First-principles data

r2SCAN+rVV10 run on (CH4)12(CSe2) [C2] finished: calculated E_g = 3.48 eV
r2SCAN+rVV10 run on FeW4(N2)2(N3)22Br [P1] finished: maximum magnetic moment on an individual atom = 3.09 Bohr magnetons, magnetisation μ_0M = 0.01 T, min(E_non-FM) − E_FM = -25 meV per magnetic atom
HSE06 run on MgV2O3 [Immm] finished: E_f = -2.59 eV per atom
r2SCAN run on Sc4N3 [R-3m], (01-15) surface finished: electron work function = 2.88 eV
PBEsol run on Y5Ge3C [P6_3/mcm] finished: E_f = -0.81 eV per atom
r2SCAN run on Hf3SnSi4O16 [P-4m2] finished: mass density = 6.59 g/cc, atomisation energy per atom = 6.77 eV per atom
HSE06+D3 run on CaNiSb2 [I-42d] finished: net magnetic moment μ = 0.00 μ_B/atom
derived from the study of a defect (r2SCAN, against HSE06's band edges), and from the study of self-trapping (r2SCAN, with the carrier's self-interaction removed) run on HfTiO4 [Pca2_1], interstitial H atom (H_{i}) finished: energy cost of replacing a hole with a proton = -1.53 eV
r2SCANh run on BaSrCeO4 [Pnma] finished: net magnetic moment μ = 0.00 μ_B/atom
r2SCAN run on TiW3C4 [R3m] finished: net magnetic moment μ = 0.00 μ_B/atom
r2SCAN run on (110)-oriented L21 Ru2TiAl surface finished: surface formation energy = 2.45 J/m2
the study of a defect (r2SCAN+rVV10, against HSE06's band edges) run on W2Se3S [P6_3/mmc], interstitial H atom (H_{i}) finished: formation energy of the defect with the Fermi level at mid-gap, under growth conditions that favour it = 1.80 eV, formation energy of interstitial H⁺ with the Fermi level at the valence band maximum = 1.05 eV